{"compound": "gas-phase reaction MoH2Cp2 + Si(NH2)(OSiH3)3 → MoH(NH2)Cp2 + SiH(OSiH3)3", "system": "second reactant: a molecular model of an amino group on oxide; surface modeled: silicon oxynitride", "method": "transition-state theory with Eckart tunneling on ωB97M-V//ωB97X-D3(BJ)", "remark": "not checked against measurements; part of the path wasn't followed, so the barrier may be higher", "log10 of the reaction probability per collision (100 °C, high-pressure limit)": -35.1, "log10 of the reaction probability per collision (200 °C, high-pressure limit)": -29.5, "log10 of the reaction probability per collision (300 °C, high-pressure limit)": -25.9, "log10 of the reaction probability per collision (400 °C, high-pressure limit)": -23.3}
{"compound": "gas-phase reaction MoCl4 + CH3CH2OH → Mo(CH3CH2O)Cl3 + HCl", "method": "transition-state theory with Eckart tunneling on ωB97M-V//ωB97X-D3(BJ)", "remark": "this method missed its lab check on rates; overstated, as the saddle lies below the reactants", "log10 of the reaction probability per collision (100 °C, high-pressure limit)": -4.0, "log10 of the reaction probability per collision (200 °C, high-pressure limit)": -4.2, "log10 of the reaction probability per collision (300 °C, high-pressure limit)": -4.3, "log10 of the reaction probability per collision (400 °C, high-pressure limit)": -4.4}
{"compound": "the gas-phase abstraction Nb(N(CH3)2)5 + CH3 → Nb(CH3NCH2)(N(CH3)2)4 + CH4", "method": "transition-state theory with Eckart tunneling on ωB97M-V//ωB97X-D3(BJ)", "remark": "not checked against measurements", "log10 of the reaction probability per collision (100 °C, high-pressure limit)": -7.9, "log10 of the reaction probability per collision (200 °C, high-pressure limit)": -7.2, "log10 of the reaction probability per collision (300 °C, high-pressure limit)": -6.6, "log10 of the reaction probability per collision (400 °C, high-pressure limit)": -6.2}
{"compound": "gas-phase oxidative addition of SiH4 to RhH(PF3)3 to form RhH2(SiH3)(PF3)3", "method": "transition-state theory with Eckart tunneling on ωB97M-V//ωB97X-D3(BJ)", "remark": "this method missed its lab check on rates; a far lower saddle may exist; overstated, as the saddle lies below the reactants; may be far slower at low pressure", "log10 of the reaction probability per collision (100 °C, high-pressure limit)": -0.1, "log10 of the reaction probability per collision (200 °C, high-pressure limit)": -0.6, "log10 of the reaction probability per collision (300 °C, high-pressure limit)": -1.2, "log10 of the reaction probability per collision (400 °C, high-pressure limit)": -1.6}
{"compound": "gas-phase reaction SiH(OCH3)3 + H2 → SiH2(OCH3)2 + CH3OH", "method": "transition-state theory with Eckart tunneling on ωB97M-V//ωB97X-D3(BJ)", "remark": "this method missed its lab check on rates", "log10 of the reaction probability per collision (100 °C, high-pressure limit)": -34.2, "log10 of the reaction probability per collision (200 °C, high-pressure limit)": -27.9, "log10 of the reaction probability per collision (300 °C, high-pressure limit)": -23.7, "log10 of the reaction probability per collision (400 °C, high-pressure limit)": -20.8}
{"compound": "the gas-phase ligand exchange RhCl(PF3)2 + SiH2I2 → RhI(PF3)2 + SiH2ClI", "method": "transition-state theory with Eckart tunneling on ωB97M-V//ωB97X-D3(BJ)", "remark": "not checked against measurements; overstated, as the saddle lies below the reactants", "log10 of the reaction probability per collision (100 °C, high-pressure limit)": 0.0, "log10 of the reaction probability per collision (200 °C, high-pressure limit)": -0.7, "log10 of the reaction probability per collision (300 °C, high-pressure limit)": -1.7, "log10 of the reaction probability per collision (400 °C, high-pressure limit)": -2.4}
{"compound": "gas-phase reaction MoH2Cp2 + SiCl(OSiH3)3 → MoHCp2Cl + SiH(OSiH3)3", "system": "second reactant: a molecular model of a chloride; surface modeled: silica", "method": "transition-state theory with Eckart tunneling on ωB97M-V//ωB97X-D3(BJ)", "remark": "not checked against measurements; another path may be far faster", "log10 of the reaction probability per collision (100 °C, high-pressure limit)": -27.4, "log10 of the reaction probability per collision (200 °C, high-pressure limit)": -23.1, "log10 of the reaction probability per collision (300 °C, high-pressure limit)": -20.3, "log10 of the reaction probability per collision (400 °C, high-pressure limit)": -18.3}
{"compound": "gas-phase oxidative addition of GeH4 to CuCl to form CuH(GeH3)Cl", "method": "transition-state theory with Eckart tunneling on ωB97M-V//ωB97X-D3(BJ)", "remark": "this method missed its lab check on rates; needs a change of spin, so may be far slower; may be far slower at low pressure; a path in another spin may be far faster", "log10 of the reaction probability per collision (100 °C, triplet path, high-pressure limit)": -37.7, "log10 of the reaction probability per collision (200 °C, triplet path, high-pressure limit)": -30.0, "log10 of the reaction probability per collision (300 °C, triplet path, high-pressure limit)": -25.0, "log10 of the reaction probability per collision (400 °C, triplet path, high-pressure limit)": -21.4}
{"compound": "gas-phase protolysis Pt(CH3)3Cp + HBr → Pt(CH3)3Br + CpH", "method": "transition-state theory with Eckart tunneling on ωB97M-V//ωB97X-D3(BJ)", "remark": "this method missed its lab check on rates", "log10 of the reaction probability per collision (100 °C, high-pressure limit)": -15.3, "log10 of the reaction probability per collision (200 °C, high-pressure limit)": -12.9, "log10 of the reaction probability per collision (300 °C, high-pressure limit)": -11.4, "log10 of the reaction probability per collision (400 °C, high-pressure limit)": -10.3}
{"compound": "the gas-phase reaction Mo(N(CH3)2)4 + cyclo[NHSiH2NHSiH2] → Mo(NHSiH2NHSiH2N(CH3)2)(N(CH3)2)3", "system": "second reactant: a molecular model of a silazane ring of two Si; surface modeled: silicon nitride", "method": "transition-state theory with Eckart tunneling on ωB97M-V//ωB97X-D3(BJ)", "remark": "not checked against measurements; a structure keeps a stray imaginary mode; part of the path wasn't followed, so the barrier may be higher; one step's saddle wasn't found in DFT; overstated, as the saddle lies below the reactants", "log10 of the reaction probability per collision (100 °C, high-pressure limit)": -6.4, "log10 of the reaction probability per collision (200 °C, high-pressure limit)": -6.3, "log10 of the reaction probability per collision (300 °C, high-pressure limit)": -6.3, "log10 of the reaction probability per collision (400 °C, high-pressure limit)": -6.2}
{"compound": "homogeneous gas reaction in which HfCl4 and GeH4 swap ligands to yield HfHCl3 and GeH3Cl", "method": "transition-state theory with Eckart tunneling on ωB97M-V//ωB97X-D3(BJ)", "remark": "not checked against measurements", "log10 of the reaction probability per collision (100 °C, high-pressure limit)": -23.9, "log10 of the reaction probability per collision (200 °C, high-pressure limit)": -19.6, "log10 of the reaction probability per collision (300 °C, high-pressure limit)": -16.8, "log10 of the reaction probability per collision (400 °C, high-pressure limit)": -14.8}
{"compound": "the gas-phase protolysis Ir(hfac)(CO)2 + HI → IrI(CO)2 + Hhfac", "system": "Hhfac: hexafluoroacetylacetone (enol), hfac: hexafluoroacetylacetonate", "method": "transition-state theory with Eckart tunneling on ωB97M-V//ωB97X-D3(BJ)", "remark": "this method missed its lab check on rates; a far lower saddle may exist", "log10 of the reaction probability per collision (100 °C, high-pressure limit)": -9.3, "log10 of the reaction probability per collision (200 °C, high-pressure limit)": -8.3, "log10 of the reaction probability per collision (300 °C, high-pressure limit)": -7.6, "log10 of the reaction probability per collision (400 °C, high-pressure limit)": -7.2}
{"compound": "homogeneous gas reaction in which WH(O)F3 and AlH3 swap ligands to yield WH2(O)F2 and AlH2F", "method": "transition-state theory with Eckart tunneling on ωB97M-V//ωB97X-D3(BJ) (ωB97X-V for some structures)", "remark": "not checked against measurements; in ωB97M-V at 300 °C it's limited by collisions, so only an upper bound; overstated, as the saddle lies below the reactants; the pair may be trapped as a complex", "log10 of the reaction probability per collision (100 °C, high-pressure limit)": 0.0, "log10 of the reaction probability per collision (200 °C, high-pressure limit)": 0.0, "log10 of the reaction probability per collision (300 °C, high-pressure limit)": 0.0, "log10 of the reaction probability per collision (400 °C, high-pressure limit)": 0.0}
{"compound": "the gas-phase oxidative addition Ru(CH2CHCH2)2 + CH4 → RuH(CH2CHCH2)2(CH3)", "method": "transition-state theory with Eckart tunneling on ωB97M-V//ωB97X-D3(BJ)", "remark": "this method missed its lab check on rates; may be far slower at low pressure", "log10 of the reaction probability per collision (100 °C, high-pressure limit)": -8.5, "log10 of the reaction probability per collision (200 °C, high-pressure limit)": -7.6, "log10 of the reaction probability per collision (300 °C, high-pressure limit)": -7.0, "log10 of the reaction probability per collision (400 °C, high-pressure limit)": -6.5}
{"compound": "homogeneous gas reaction in which AlH(CH3)2 and GeH4 swap ligands to yield AlH2(CH3) and GeH3CH3", "method": "transition-state theory with Eckart tunneling on ωB97M-V//ωB97X-D3(BJ)", "remark": "not checked against measurements", "log10 of the reaction probability per collision (100 °C, high-pressure limit)": -21.1, "log10 of the reaction probability per collision (200 °C, high-pressure limit)": -17.6, "log10 of the reaction probability per collision (300 °C, high-pressure limit)": -15.3, "log10 of the reaction probability per collision (400 °C, high-pressure limit)": -13.6}
{"compound": "gas-phase AlH(CH3)2 + HN(CH3)2 ⟶ AlH(N(CH3)2)(CH3) + CH4", "method": "transition-state theory with Eckart tunneling on ωB97M-V//ωB97X-D3(BJ)", "remark": "this method missed its lab check on rates", "log10 of the reaction probability per collision (100 °C, high-pressure limit)": -6.9, "log10 of the reaction probability per collision (200 °C, high-pressure limit)": -6.7, "log10 of the reaction probability per collision (300 °C, high-pressure limit)": -6.4, "log10 of the reaction probability per collision (400 °C, high-pressure limit)": -6.2}
{"compound": "the gas-phase reaction Ru(C2H5)Cp(CO) + Si(NH2)(OSiH3)3 → RuH(NHSi(OSiH3)3)(C2H5)Cp(CO)", "system": "second reactant: a molecular model of an amino group on oxide; surface modeled: silicon oxynitride", "method": "transition-state theory with Eckart tunneling on ωB97M-V//ωB97X-D3(BJ)", "remark": "not checked against measurements", "log10 of the reaction probability per collision (100 °C, high-pressure limit)": -17.2, "log10 of the reaction probability per collision (200 °C, high-pressure limit)": -15.4, "log10 of the reaction probability per collision (300 °C, high-pressure limit)": -14.1, "log10 of the reaction probability per collision (400 °C, high-pressure limit)": -13.2}
{"compound": "gas-phase ligand exchange TiCpCl3 + Al(CH3)3 → Ti(CH3)Cl3 + Al(CH3)2Cp", "method": "transition-state theory with Eckart tunneling on ωB97M-V//ωB97X-D3(BJ)", "remark": "not checked against measurements; a lower saddle may exist", "log10 of the reaction probability per collision (100 °C, high-pressure limit)": -30.4, "log10 of the reaction probability per collision (200 °C, high-pressure limit)": -25.5, "log10 of the reaction probability per collision (300 °C, high-pressure limit)": -22.3, "log10 of the reaction probability per collision (400 °C, high-pressure limit)": -20.0}
{"compound": "gas-phase oxidative addition of CH4 to MoI4 to form MoH(CH3)I4", "method": "transition-state theory with Eckart tunneling on ωB97M-V//ωB97X-D3(BJ)", "remark": "this method missed its lab check on rates; needs a change of spin, so may be far slower; may be far slower at low pressure; a path in another spin may be far faster", "log10 of the reaction probability per collision (100 °C, singlet path, high-pressure limit)": -34.6, "log10 of the reaction probability per collision (200 °C, singlet path, high-pressure limit)": -28.1, "log10 of the reaction probability per collision (300 °C, singlet path, high-pressure limit)": -23.7, "log10 of the reaction probability per collision (400 °C, singlet path, high-pressure limit)": -20.7}
{"compound": "gas-phase reaction Ru(C2H5)Cp(CO)2 + Si(OH)(OSiH3)3 → Ru(C2H5)(OH)(CO)2 + Si(OSiH3)3(cyclo[CHCHCHCHCH])", "system": "second reactant: a molecular model of a lone silanol; surface modeled: silica", "method": "transition-state theory with Eckart tunneling on ωB97M-V//ωB97X-D3(BJ)", "remark": "not checked against measurements; another of the model's groups binds in the highest saddle, which may lie too low", "log10 of the reaction probability per collision (100 °C, high-pressure limit)": -38.5, "log10 of the reaction probability per collision (200 °C, high-pressure limit)": -30.3, "log10 of the reaction probability per collision (300 °C, high-pressure limit)": -25.4, "log10 of the reaction probability per collision (400 °C, high-pressure limit)": -22.7}
{"compound": "the gas-phase abstraction Pt(MeCp)(CH3)3 + CF3 → Pt(cyclo[C(CH2)CHCHCHCH])(CH3)3 + CHF3", "method": "transition-state theory with Eckart tunneling on ωB97M-V//ωB97X-D3(BJ)", "remark": "not checked against measurements", "log10 of the reaction probability per collision (100 °C, high-pressure limit)": -8.0, "log10 of the reaction probability per collision (200 °C, high-pressure limit)": -7.5, "log10 of the reaction probability per collision (300 °C, high-pressure limit)": -7.1, "log10 of the reaction probability per collision (400 °C, high-pressure limit)": -6.8}
{"compound": "homogeneous gas reaction in which ZrCl4 and BBr3 swap ligands to yield ZrBrCl3 and BBr2Cl", "method": "transition-state theory with Eckart tunneling on ωB97M-V//ωB97X-D3(BJ)", "remark": "not checked against measurements", "log10 of the reaction probability per collision (100 °C, high-pressure limit)": -6.3, "log10 of the reaction probability per collision (200 °C, high-pressure limit)": -6.1, "log10 of the reaction probability per collision (300 °C, high-pressure limit)": -6.0, "log10 of the reaction probability per collision (400 °C, high-pressure limit)": -5.9}
{"compound": "Cu(dmap)2 + OH → Cu(CH3N(CH3)CHCH(CH3)O)(dmap) + H2O (gas-phase abstraction)", "system": "dmap: 1-dimethylamino-2-propoxide", "method": "transition-state theory with Eckart tunneling on ωB97M-V//ωB97X-D3(BJ)", "remark": "not checked against measurements; spin-contaminated; overstated, as the saddle lies below the reactants", "log10 of the reaction probability per collision (100 °C, high-pressure limit)": -4.1, "log10 of the reaction probability per collision (200 °C, high-pressure limit)": -4.2, "log10 of the reaction probability per collision (300 °C, high-pressure limit)": -4.3, "log10 of the reaction probability per collision (400 °C, high-pressure limit)": -4.3}
{"compound": "gas-phase protolysis W((CH3)3CN)2(N(CH3)2)2 + N2H4 → W((CH3)3CN)2(N(CH3)2)(NH2NH) + HN(CH3)2", "method": "transition-state theory with Eckart tunneling on ωB97M-V//ωB97X-D3(BJ)", "remark": "this method missed its lab check on rates", "log10 of the reaction probability per collision (100 °C, high-pressure limit)": -11.4, "log10 of the reaction probability per collision (200 °C, high-pressure limit)": -10.5, "log10 of the reaction probability per collision (300 °C, high-pressure limit)": -9.7, "log10 of the reaction probability per collision (400 °C, high-pressure limit)": -9.2}
{"compound": "the gas-phase oxidative addition RhH(PF3)3 + H2O → RhH2(OH)(PF3)3", "method": "transition-state theory with Eckart tunneling on ωB97M-V//ωB97X-D3(BJ)", "remark": "this method missed its lab check on rates; may be far slower at low pressure", "log10 of the reaction probability per collision (100 °C, high-pressure limit)": -23.3, "log10 of the reaction probability per collision (200 °C, high-pressure limit)": -19.4, "log10 of the reaction probability per collision (300 °C, high-pressure limit)": -16.8, "log10 of the reaction probability per collision (400 °C, high-pressure limit)": -14.9}
{"compound": "the gas-phase oxidative addition WCp2 + HBr → WHCp2Br", "method": "transition-state theory with Eckart tunneling on ωB97M-V//ωB97X-D3(BJ)", "remark": "this method missed its lab check on rates; needs a change of spin, so may be far slower; may be far slower at low pressure; a path in another spin may be far faster; strong spin-orbit coupling is left out", "log10 of the reaction probability per collision (100 °C, singlet path, high-pressure limit)": -8.2, "log10 of the reaction probability per collision (200 °C, singlet path, high-pressure limit)": -7.4, "log10 of the reaction probability per collision (300 °C, singlet path, high-pressure limit)": -6.8, "log10 of the reaction probability per collision (400 °C, singlet path, high-pressure limit)": -6.4}
{"compound": "gas-phase abstraction Pt(CH3)2(cod) + O → Pt(cyclo[CH2CH2CHCHCH2CHCHCH])(CH3)2 + OH", "system": "cod: 1,5-cyclooctadiene", "method": "transition-state theory with Eckart tunneling on ωB97M-V//ωB97X-D3(BJ)", "remark": "not checked against measurements; overstated, as the saddle lies below the reactants", "log10 of the reaction probability per collision (100 °C, high-pressure limit)": -0.1, "log10 of the reaction probability per collision (200 °C, high-pressure limit)": -0.4, "log10 of the reaction probability per collision (300 °C, high-pressure limit)": -0.8, "log10 of the reaction probability per collision (400 °C, high-pressure limit)": -1.1}
{"compound": "the gas-phase protolysis SiH3N(CH3)2 + H2O2 → SiH2(N(CH3)2)(OOH) + H2", "method": "transition-state theory with Eckart tunneling on ωB97M-V//ωB97X-D3(BJ)", "remark": "this method missed its lab check on rates", "log10 of the reaction probability per collision (100 °C, high-pressure limit)": -22.9, "log10 of the reaction probability per collision (200 °C, high-pressure limit)": -19.3, "log10 of the reaction probability per collision (300 °C, high-pressure limit)": -16.8, "log10 of the reaction probability per collision (400 °C, high-pressure limit)": -15.1}
{"compound": "the gas-phase oxidative addition RhH(CO)3 + H2S → RhH2(SH)(CO)3", "method": "transition-state theory with Eckart tunneling on ωB97M-V//ωB97X-D3(BJ)", "remark": "this method missed its lab check on rates; may be far slower at low pressure", "log10 of the reaction probability per collision (100 °C, high-pressure limit)": -9.5, "log10 of the reaction probability per collision (200 °C, high-pressure limit)": -8.4, "log10 of the reaction probability per collision (300 °C, high-pressure limit)": -7.7, "log10 of the reaction probability per collision (400 °C, high-pressure limit)": -7.1}
{"compound": "gas-phase oxidative addition Ru(acac)2(CO) + HI → RuH(acac)2I(CO)", "system": "acac: acetylacetonate", "method": "transition-state theory with Eckart tunneling on ωB97M-V//ωB97X-D3(BJ)", "remark": "this method missed its lab check on rates; may be far slower at low pressure", "log10 of the reaction probability per collision (100 °C, high-pressure limit)": -7.7, "log10 of the reaction probability per collision (200 °C, high-pressure limit)": -7.0, "log10 of the reaction probability per collision (300 °C, high-pressure limit)": -6.6, "log10 of the reaction probability per collision (400 °C, high-pressure limit)": -6.2}
{"compound": "gas-phase oxidative addition of H2O to RuCl4 to form RuH(OH)Cl4", "method": "transition-state theory with Eckart tunneling on ωB97M-V//ωB97X-D3(BJ)", "remark": "this method missed its lab check on rates; a ground state's spin is unsure; spin-contaminated; needs a change of spin, so may be far slower; may be far slower at low pressure; a path in another spin may be far faster", "log10 of the reaction probability per collision (100 °C, triplet path, high-pressure limit)": -42.3, "log10 of the reaction probability per collision (200 °C, triplet path, high-pressure limit)": -34.0, "log10 of the reaction probability per collision (300 °C, triplet path, high-pressure limit)": -28.5, "log10 of the reaction probability per collision (400 °C, triplet path, high-pressure limit)": -24.6}
{"compound": "gas-phase ligand exchange Rh(Me-amd)(CO)2 + SiH3N(CH3)2 → Rh(N(CH3)2)(CO)2 + SiH3N(C(CH3)(NCH3))(CH3)", "system": "Me-amd: N,N'-dimethylacetamidinate", "method": "transition-state theory with Eckart tunneling on ωB97M-V//ωB97X-D3(BJ)", "remark": "not checked against measurements; in ωB97M-V at 300 °C it's limited by the products' separation, so only an upper bound", "log10 of the reaction probability per collision (100 °C, high-pressure limit)": -16.2, "log10 of the reaction probability per collision (200 °C, high-pressure limit)": -12.7, "log10 of the reaction probability per collision (300 °C, high-pressure limit)": -10.5, "log10 of the reaction probability per collision (400 °C, high-pressure limit)": -9.1}